Simulation summary

| Crystal | Space group | Case | Theory | Angle at the nitrogen atom between its bonds to O and Si [deg] |
|---|---|---|---|---|
| bixbyite diindium trioxide | No. 206 | N_O-Si_In pair, charge +3, C1 symmetry, atom: the defect's N, with 1 O and 1 Si as neighbours | r²SCAN | 105 |